DFT results

Compound & System & Method & Remark & Binding energy Eb of the iridium 4f7/2 level with respect to the Fermi energy after calibration to one experimental line [eV] & Iridium 4f7/2 core-electron binding energy shift (ΔCEBE) from the same level in the substrate [eV] \\
\hline
bare Ir(111) & surface Ir atom (bonded to 9 Ir, and to Cl of the adsorbate; level with the adsorbate-free surface's top heavy atom; one of 3 alike) beside the adsorbed product of the step HfCl4 → HfCl3* + Cl*, coverage 0.98 per nm² & RPBE ΔSCF on r2SCAN+rVV10 geometries & its lab check passed, but had no case like this; the product may have lower forms & 60.42 & -0.39 \\